Computed values

With OFR2, we obtain for Lu2Pd2Ge (Immm) a D(E) averaged from about 0.2 eV below to about 0.2 eV above EF of 0.600 states/eV per atom.

With HSE06, we obtain for TaSi2C3 (P3m1) a D(E) averaged from about 0.2 eV below to about 0.2 eV above EF of 0.267 states/eV per atom.

Calculations on RuWNbTa (P4mm) with WC yield a D(E) averaged from about 0.2 eV below to about 0.2 eV above EF of 0.481 states/eV per atom and an average band velocity magnitude at EF of 3.662 10⁵ m/s.

With r2SCAN, we obtain for Mn2YSi2 (I4/mmm) a D(E) averaged from about 0.2 eV below to about 0.2 eV above EF of 0.540 states/eV per atom, a spin polarization near the Fermi level of -31.31 % and a highest spin magnetic moment among all atomic sites of 2.466 μ_B. Experimentally, it has an ordered moment of 2.4 μB (for Mn).

Calculations on LaMg3 (Fm-3m) with HSEsol (remark: doubtful: the k-mesh, or the interpolation on it, may be too coarse) yield a D(E) averaged from about 0.2 eV below to about 0.2 eV above EF of 0.380 states/eV per atom and an average band velocity magnitude at EF of 7.240 10⁵ m/s.

With MS2, we obtain for A15 niobium-germanium a D(E) averaged from about 0.2 eV below to about 0.2 eV above EF of 1.398 states/eV per atom.

With r2SCAN+SOC, we obtain for WTi (I4/mmm) a D(E) averaged from about 0.2 eV below to about 0.2 eV above EF of 1.310 states/eV per atom.

With r2SCAN, we obtain for famatinite-type Cu3AsSe4 (uniaxial [001] strain of +0.8%) a D(E) averaged from about 0.2 eV below to about 0.2 eV above EF of 0.263 states/eV per atom.

With LDA, we obtain for YNi3Al2 (Cmmm) (on the lattice of YNi3Ga2) a D(E) averaged from about 0.2 eV below to about 0.2 eV above EF of 0.760 states/eV per atom.

With r2SCAN+SOC, we obtain for Pd7Ti (Fm-3m) a D(E) averaged from about 0.2 eV below to about 0.2 eV above EF of 0.990 states/eV per atom.

Calculations on MnSi2 (P6422) with LDA yield a D(E) averaged from about 0.2 eV below to about 0.2 eV above EF of 0.622 states/eV per atom, a spin polarization near the Fermi level of 10.74 % and a highest spin magnetic moment among all atomic sites of 0.954 μ_B.

Calculations on Ti4Zn3Hg (I4/mmm) with LDA yield a D(E) averaged from about 0.2 eV below to about 0.2 eV above EF of 1.241 states/eV per atom and a highest spin magnetic moment among all atomic sites of 0.000 μ_B.

Calculations on Pt2Ta5Ti (P-4m2) with LDA yield a D(E) averaged from about 0.2 eV below to about 0.2 eV above EF of 0.765 states/eV per atom.

With rSCAN, we obtain for RuNiCaSi2 (I-4m2) a D(E) averaged from about 0.2 eV below to about 0.2 eV above EF of 0.345 states/eV per atom.

Calculations on PtTe5 (Cmmm) with r2SCAN yield a D(E) averaged from about 0.2 eV below to about 0.2 eV above EF of 0.277 states/eV per atom.

Calculations on BiIn2AgS2 (I-4m2) with r2SCAN yield a D(E) averaged from about 0.2 eV below to about 0.2 eV above EF of 0.111 states/eV per atom.

With r2SCAN-L, we obtain for AlPt5 (P-62m) a D(E) averaged from about 0.2 eV below to about 0.2 eV above EF of 0.953 states/eV per atom.

Calculations on ScZr2Al (P4/mmm) with BEEF-vdW yield a D(E) averaged from about 0.2 eV below to about 0.2 eV above EF of 1.239 states/eV per atom, an average band velocity magnitude at EF of 2.237 10⁵ m/s, a Voigt–Reuss–Hill shear modulus of 37.55 GPa, a VRH-averaged elastic modulus E of 98.22 GPa, an elastic constant C11 of 125.9 GPa and an elastic constant C12 of 62.72 GPa.

With LDA, we obtain for GaPd3Mg2 (P-3m1) a D(E) averaged from about 0.2 eV below to about 0.2 eV above EF of 0.398 states/eV per atom.

Calculations on Nb2Mo2CN3 (Pm) with PBEsol yield a D(E) averaged from about 0.2 eV below to about 0.2 eV above EF of 0.254 states/eV per atom, a Voigt–Reuss–Hill shear modulus of 234.5 GPa, a VRH-averaged elastic modulus E of 576.4 GPa, a ν (Hill average) of 0.229, an aggregate compressional wave velocity VP of 8.780 km/s and an isotropic aggregate VS of 5.204 km/s.

With r2SCAN, we obtain for MoNbCN (R3m) (in the NbZrCN lattice) a D(E) averaged from about 0.2 eV below to about 0.2 eV above EF of 0.433 states/eV per atom and an average band velocity magnitude at EF of 4.711 10⁵ m/s.

Calculations on Sn2ZnCoO6 (R3) with LDA yield a D(E) averaged from about 0.2 eV below to about 0.2 eV above EF of 0.674 states/eV per atom, a spin polarization near the Fermi level of -98.59 % and a highest spin magnetic moment among all atomic sites of 2.636 μ_B.

With r2SCAN+rVV10, we obtain for VRuF6 (R-3) a D(E) averaged from about 0.2 eV below to about 0.2 eV above EF of 0.253 states/eV per atom, a spin polarization near the Fermi level of 100 % and a highest spin magnetic moment among all atomic sites of 1.602 μ_B.

Calculations on In2Pd (I4/mcm) ((100)-plane biaxial strain: +1.6%, cell clamped out of plane) with LDA (remark: doubtful) yield a D(E) averaged from about 0.2 eV below to about 0.2 eV above EF of 0.389 states/eV per atom.